First-principles data

| formula | space group | system | method | remark | ¹⁷⁷Hf isotropic hyperfine parameter a<sub>iso</sub> [MHz] | ¹⁷⁷Hf anisotropic hyperfine parameter b (A∥ = a + 2b) [MHz] |
|---|---|---|---|---|---|---|
| monoclinic HfO2 | P21/c | In on Hf's site next to N on O's site, charge +1, spin 1/2, on the O site with 3 Hf at a mean 2.08 Å, about C1 symmetry, nucleus: Hf with 7 O at 2.05 to 2.27 Å, 3.08 Å from the atom with the most spin | DFT-HSE06 | the isotropic part lacks core polarization | 16.5 | 1.49 |
| zircon-type hafnium(IV) silicate | - | yttrium–boron defect pair (Y<sub>Hf</sub>–B<sub>Si</sub>), charge -1, spin 1/2, about Cs symmetry, nucleus: Hf with 8 O at 2.10 to 2.26 Å, 4.19 Å from the atom with the most spin | DFT-HSE06 | the isotropic part lacks core polarization | 26.1 | 4.67 |